First-principles data

Ba4OF6 [P42/nmc] | r²SCAN | average Bader volume per Ba atom 25.7 Å³ | average Bader volume per O atom 21.8 Å³ | average Bader volume per F atom 17.4 Å³
intermetallic BaCaZn$_3$ [Cmcm] | r²SCAN | elastic tensor component C$_{44}$ 9.8 GPa | elastic tensor component C$_{55}$ 8.6 GPa | elastic tensor component C$_{66}$ 14.1 GPa
Ca2PtGe2 [C2/m] | r²SCAN | shear elastic modulus 41.9 GPa | modulus of elasticity in tension 105 GPa | lateral contraction ratio ν 0.26 | mass density 6.44 g/cm3 | inverse volume compressibility 71.8 GPa | universal anisotropy index A^U 0.24
Hf2Ni12Si7 [P-3] | r²SCAN | cell volume per atom 12.1 Å^3/atom
intermetallic Ba$_2$PdSn$_6$ [P$\bar{3}$m1] | r²SCAN | small-sphere absorption in water over the 400–700 nm range 15 μm²/μm³ | small-sphere absorption in water over the 700–1350 nm range 4.6 μm²/μm³
Ba$_3$Ti$_4$Ta$_4$O$_{21}$ (barium titanium tantalum oxide) [C2/c] | r²SCAN | bulk modulus B$_0$ 152 GPa
K2YGaCl6 [R3] | r2SCAN+rVV10 | E(VB) − E(VB−1) 1.57 eV
intermetallic NbCoRuGa [F$\bar{4}$3m] | r²SCAN | absorptive part of the interband relative permittivity at 3 eV 32 | absorptive part of the interband relative permittivity at 5 eV 12
BaPtPuO$_6$ (barium platinum plutonium oxide) [P$\bar{3}$1c] | r²SCAN | E$_{hull}$ 86 meV atom⁻¹ | cohesive energy 5.25 eV atom⁻¹ | mass density 7.61 g/cm3 | E$_{form}$ (SOC) -2.202 eV atom⁻¹
ZrPt6Ga [P4/mmm] | r²SCAN | position of the reflectivity dip 490 nm | reflectivity at the dip 55 %
NiRhGe$_2$ (nickel rhodium germanide) [Pmn2$_1$] | r²SCAN | mean imaginary dielectric constant ε₂ due to interband transitions at wavelengths of 800 to 2500 nm 21
AuNTi3 [Cmcm, No. 63] | r²SCAN | bulk resistivity times mean free path along the axis where the product is largest 29.9 ×10⁻¹⁶ Ω m²
C$_6$H$_6$Cl$_2$CuN$_4$ [P$\bar{1}$] | r2SCAN+rVV10 | electron m* at 5° relative to the c axis 6.1 m₀ | effective mass of electrons (13° from the normal to the a–c plane) 33 m₀
intermetallic NiZn$_7$ [Fm$\bar{3}$m] | r²SCAN | real part of the dielectric constant at a wavelength of 633 nm -17 | ε$_2$ at 633 nm 22
KTi2SbO6 [C2/c] | r²SCAN | 5p orbital population per Sb atom (occupied states) 1.5 | centre of gravity of the occupied Sb 5p states with respect to the top of the valence band -3.40 eV | 2p orbital population per O atom (occupied states) 4.9 | centre of gravity of the occupied O 2p states with respect to the top of the valence band -2.58 eV
NaYbMnO3 [Cmcm] | r2SCAN+U | cell volume per atom 16.2 Å^3/atom
intermetallic Sc$_4$Rh$_2$PdAu [R$\bar{3}$m] | r²SCAN | reflectance at 450 nm 30 % | reflectance at 550 nm 41 % | reflectance at 633 nm 59 % | reflectance at 650 nm 59 %
ordered W$_{0.5}$Mo$_{0.5}$Si$_2$ [P4/mmm] | r²SCAN | absorptive part of the interband relative permittivity at 3 eV 25 | absorptive part of the interband relative permittivity at 5 eV 24
Hf$_5$Al$_3$C (hafnium aluminum carbide) [P6$_3$/mcm] | r²SCAN | V$_{zz}$ at the Al nucleus 2.03 ×10²¹ V/m² | EFG asymmetry parameter η at the Al site 0.32 | magnitude of e²qQ/h at the Al site 7.18 MHz | highest pure quadrupole resonance frequency of aluminum 2.11 MHz | V$_{zz}$ at the C nucleus -0.59 ×10²¹ V/m² | EFG asymmetry parameter η at the C site 0.00
PtCrTaO$_6$ (platinum chromium tantalum oxide) [P4$_2$nm] | r2SCAN+U | elastic tensor component C$_{11}$ 297 GPa | elastic tensor component C$_{12}$ 232 GPa | elastic tensor component C$_{13}$ 178 GPa | elastic tensor component C$_{33}$ 453 GPa | elastic tensor component C$_{44}$ 108 GPa | elastic tensor component C$_{66}$ 235 GPa
Ba$_2$Ga$_2$SiO$_7$ [P2$_1$] | r²SCAN | electron effective mass m$_e$* along the c direction 0.40 m₀ | effective electron mass in the b direction 0.40 m₀ | m$_e$*[100] 0.48 m₀
CsTl$_2$F$_3$ (cesium thallium fluoride) [Pmc2$_1$] | r2SCAN+rVV10 | average Bader volume per Cs atom 30.3 Å³ | average Bader volume per Tl atom 30.4 Å³ | average Bader volume per F atom 16.0 Å³
BaRhPd2Ga4 [R-3m] | r²SCAN | small-sphere absorption in water over the 400–700 nm range 24 μm²/μm³ | small-sphere absorption in water over the 700–1350 nm range 5.6 μm²/μm³
intermetallic NbNi$_2$Al$_5$ [I4/mmm] | r²SCAN | cell volume per atom 13.8 Å^3/atom